Calculated properties

trigonal ordered Si0.5Ge0.25Sn0.25 [P3m1], under an applied pressure of 1.5 GPa by optB88-vdW => density of states within about 0.2 eV of the Fermi energy 0.126 states/eV per atom
tetragonal Sr2CuO4 [I4/mmm], under an applied pressure of 4 GPa by HSE06 => density of states within about 0.2 eV of the Fermi energy 0.091 states/eV per atom
tetragonal SrFeCoSi2 [I-4m2], +0.75% equibiaxial strain in (001) by r2SCAN => density of states within about 0.2 eV of the Fermi energy 0.552 states/eV per atom, strain energy Es 1.391 meV/atom, ⟨σ∥⟩ (tension positive) 1.803 GPa
L12 PtNi3, +1% equibiaxial strain in (001) by LDA => density of states within about 0.2 eV of the Fermi energy 1.704 states/eV per atom, mean Fermi velocity ⟨vF⟩ 2.492 10⁵ m/s, DOS spin polarization near EF -62.44 %, largest on-site spin moment 0.705 μB
LuCoIrGe2 [I-4m2], -1.5% biaxial strain in the (001) plane by HSE06 => density of states within about 0.2 eV of the Fermi energy 0.224 states/eV per atom, strain energy Es 6.665 meV/atom, ⟨σ∥⟩ (tension positive) -4.410 GPa
LaRu2SiAs [I4mm], -1% biaxial strain in the (001) plane by optB88-vdW => density of states within about 0.2 eV of the Fermi energy 0.463 states/eV per atom, strain energy Es 3.329 meV/atom, ⟨σ∥⟩ (tension positive) -2.806 GPa
Zn2P [Fm-3m] by r2SCAN => density of states within about 0.2 eV of the Fermi energy 0.516 states/eV per atom, mean Fermi velocity ⟨vF⟩ 7.626 10⁵ m/s, Drude ħω_p (rms average over x, y and z) 7.302 eV, product of resistivity and electron mean free path, averaged over directions 7.830 10⁻¹⁶ Ω m²
trigonal Ta2Nb2CN [P3m1] by PBEsol => density of states within about 0.2 eV of the Fermi energy 0.379 states/eV per atom, Hill shear modulus 126.8 GPa, Young's modulus E in the Hill approximation 327.3 GPa, C11 458.4 GPa, C12 152.6 GPa, C13 166.8 GPa
orthorhombic AlBNP [Pmm2] by OFR2 => density of states within about 0.2 eV of the Fermi energy 0.164 states/eV per atom, mean Fermi velocity ⟨vF⟩ 8.347 10⁵ m/s
cubic HfCo2In [Fm-3m] by r2SCAN+rVV10 => density of states within about 0.2 eV of the Fermi energy 0.439 states/eV per atom, mean Fermi velocity ⟨vF⟩ 4.020 10⁵ m/s, DOS spin polarization near EF 24.95 %, largest on-site spin moment 0.867 μB
cubic IrRhZnGa [F-43m], biaxially strained by +3% in the (110) plane, cell otherwise fixed by optB86b-vdW => density of states within about 0.2 eV of the Fermi energy 0.280 states/eV per atom, mean Fermi velocity ⟨vF⟩ 8.179 10⁵ m/s, strain energy Es 33.14 meV/atom, ⟨σ∥⟩ (tension positive) 12.31 GPa
cubic ZrNiCuAl [F-43m], +1.5% equibiaxial strain in (001) by HSE06 => density of states within about 0.2 eV of the Fermi energy 0.290 states/eV per atom, mean Fermi velocity ⟨vF⟩ 4.982 10⁵ m/s, strain energy Es 3.894 meV/atom, ⟨σ∥⟩ (tension positive) 2.870 GPa
hexagonal TaHfInC [P-6m2] by HSE06 => density of states within about 0.2 eV of the Fermi energy 0.258 states/eV per atom, Hill shear modulus 113.2 GPa, Young's modulus E in the Hill approximation 277.4 GPa, C11 333.0 GPa, C12 90.90 GPa, C13 96.19 GPa
D022 TaPt3 by r2SCAN+rVV10 => density of states within about 0.2 eV of the Fermi energy 0.354 states/eV per atom, mean Fermi velocity ⟨vF⟩ 5.686 10⁵ m/s
Au5Sn [R32], at 5 GPa by r2SCAN => density of states within about 0.2 eV of the Fermi energy 0.255 states/eV per atom
rhombohedral CdAg [R-3m] by LDA => density of states within about 0.2 eV of the Fermi energy 0.276 states/eV per atom, Drude ħω_p (rms average over x, y and z) 8.824 eV, ab-plane unscreened plasma frequency 8.782 eV, Drude ħω_p (c-axis component) 8.908 eV, product of resistivity and electron mean free path, averaged over directions 9.175 10⁻¹⁶ Ω m², resistivity–mean free path product in the basal plane 9.103 10⁻¹⁶ Ω m²